First-principles data

crystal & case & method & remark & result \\
\hline
a-In-Zn-O (cation ratio In:Zn = 1:1) & O atom (of those within 4 Å) whose 1s level changes most at an O vacancy holding one H (charge -1; with two electrons trapped on metals) & HSE06 ΔSCF on r²SCAN geometries & not checked against measurements; a learned potential made the glass; most sites may ionize in a larger cell; some sites aren't minima in HSE06; most sites are probably less stable than at charge +1 & 1σ spread of the O 1s core-level binding-energy shift over 18 sites 0.45 eV \\
the aqueous cleavage of the Ge-H bond of Ge(SiH3)3-H (a cluster model of SiGe) by water (helped by NH3) & 3 further explicit waters, etchant at 1 mol/L, direct path with no adduct & ωB97M-V/C-PCM//B3LYP-D4 & this method missed its lab check; the change with temperature is unreliable; ωB97M-V's barriers for Ge and SiGe are far above those from measured etch rates & log10 of the per-bond transition state theory rate in s⁻¹ at 80 °C in 1 M etchant -11.6 \\